DFT results

- wolframite InNbO4, (001) face, thickness t = 7.7 Å: PBEsol calculated minimum direct band gap 2.643 eV